First-principles data

According to HSE06 hybrid DFT, Lu₂PdAg [P4/mmm, tetragonal] (+1.5% [110] uniaxial strain, lateral dimensions fixed) (remark: without LO-TO splitting) has a highest zone-center phonon frequency of 124 cm⁻¹.

According to SCAN, RuW₃CN₃ [P-6m2, hexagonal] (with the lattice vectors of NbW₃CN₃) has a calculated band gap of 0.0 eV.

According to SevenNet-0 (machine-learned potential), Ta2V3 [Fmmm] (at 8 GPa) (remark: without LO-TO splitting) has a highest zone-center phonon frequency of 286 cm⁻¹.

According to DFT (PBEsol), ordered Mg₀.₅Hg₀.₂₅Zn₀.₂₅Se [R3m, rhombohedral] has a calculated smallest direct gap of 0.511 eV.

At the optB88-vdW level, Nb2Ti2CN2 [Imm2] shows a volume of 12 Å³ per atom.

According to r2SCAN meta-GGA, KSnSe₃ [P-1, triclinic] has a formation energy of -0.8 eV per atom.

According to DFT (PBEsol), ZnGa₂STe₂Se [P1, triclinic] has a volume of 26 Å³ per atom.

At the r2SCAN meta-GGA level, LaPt₂Al₃ [P6/mmm, hexagonal] shows a formation energy of -1.1 eV per atom.

At the DFT-LDA level, BaSrCuSb₂ [Cmc2₁, orthorhombic] shows a density of states within about 0.2 eV of the Fermi level of 0.618 states/eV per atom.

According to DFT (PBEsol), Ac₄SeS₃Br₄ [I-42m, tetragonal] has a transverse speed of sound in a polycrystal of 1.637 km/s, an elastic Debye temperature of 173.9 K and a hole mass (harmonic mean over directions) of 0.795 m_e.

At the HSE06 hybrid DFT level, YNiBi [P63/mmc] shows a bulk modulus of 86 GPa.

According to OFR2, ordered In₀.₇₅Ga₀.₂₅P₀.₂₅Sb₀.₇₅ [R3m, rhombohedral] (under 1 GPa pressure) has a density of states within about 0.2 eV of the Fermi level of 0.036 states/eV per atom.

At the SCAN+rVV10 level, FrRbK₂OBr₂ [I4mm, tetragonal] shows a formation energy of -1.7 eV per atom.

At the PET-OMAD-S (machine-learned potential) level, K₄ZnSb₂ [R-3m, rhombohedral] (remark: without LO-TO splitting) shows a highest zone-center phonon frequency of 282 cm⁻¹.

According to r2SCAN meta-GGA, Sn₂HfGeN₄ [Cm, monoclinic] (remark: without LO-TO splitting) has a highest zone-center phonon frequency of 785 cm⁻¹.

At the DFT (PBEsol) level, TiAlO₃ [R-3, rhombohedral] (under biaxial strain of +0.5% in the (0001) plane) shows a net magnetic moment of 0.2 μB per atom.

At the DFT (PBEsol) level, Ga₂S₂Se [I4₁md, tetragonal] shows a shear modulus (Hill average) of 19.54 GPa, a Young's modulus (Hill average) of 47.82 GPa, an elastic constant C11 of 68.80 GPa, an elastic constant C12 of 12.77 GPa, an elastic constant C13 of 12.26 GPa and an elastic constant C33 of 49.94 GPa.

According to PET-MAD-S 1.6 (machine-learned potential), ordered Cd₀.₇₅Zn₀.₂₅Se₀.₇₅Te₀.₂₅ [Pm, monoclinic] (under biaxial strain of -2.4% in the (010) plane) has a volume of 28 Å³ per atom.

At the DFT (PBEsol) level, GaBr₂I [P6₃/mmc, hexagonal] (under biaxial strain of -0.5% in the (11-20) plane) (remark: doubtful) shows a mean electronic relative permittivity of 5.459 and a long-wavelength refractive index (mean over directions) of 2.337.

According to MVS, t-hafnia has a calculated band gap of 5.6 eV. In experiments on HfO2 (phase not stated), the band gap is 5.78 eV.

According to r2SCAN meta-GGA, LuCuS₂ [P-42₁m, tetragonal] has a formation energy of -1.5 eV per atom.

At the DFT (PBEsol) level, BeAg2SnS4 [I-42m] (remark: doubtful: the gap is so narrow that the bands may be inverted) shows a mean electron effective mass of 0.10 electron masses.

At the PBEsol+D3(BJ) level, PS₂ [C2/m, monoclinic] shows a volume of 17 Å³ per atom.

At the optB88-vdW level, CoSe (cobalt(II) selenide) [P6₃/mmc, hexagonal] (remark: doubtful) shows a mean Fermi velocity of 3.227 10⁵ m/s.

At the r2SCAN meta-GGA level, MgPt₂Al [P4/mmm, tetragonal] shows a resistivity from phonons at 300 K (in the basal plane) of 4.532 μΩ cm, a resistivity from phonons at 300 K (along c) of 3.878 μΩ cm, an electron-phonon coupling constant λ of 0.194 and an electrons' mean free path at 300 K of 39.06 nm.

According to rev-vdW-DF2, Zr4CoPd [P4/mmm] has a density of states within about 0.2 eV of the Fermi level of 0.910 states/eV per atom, a spin polarisation near the Fermi level of -7.82 % and a largest spin moment on one atom of 0.434 μB.

According to HSE06 hybrid DFT, ScLu2AlO6 [C2/m] has a calculated band gap of 5.5 eV.

At the DFT (PBEsol) level, ordered CdS₀.₂Se₀.₈ [R3m, rhombohedral] shows an elastic Debye temperature of 188.5 K.

At the r2SCAN meta-GGA level, TiClI₃ [P6₃mc, hexagonal] shows a calculated smallest direct gap of 2.216 eV.

According to DFT (PBEsol), ordered Cd₀.₂₅Zn₀.₇₅O [R3m, rhombohedral] has a volume of 13 Å³ per atom.

According to r2SCAN meta-GGA, NbIrZn [Cmcm, orthorhombic] has a volume of 16 Å³ per atom.

At the DFT-LDA level, Ag₂SbS₃ [Imm2, orthorhombic] shows a volume of 22 Å³ per atom.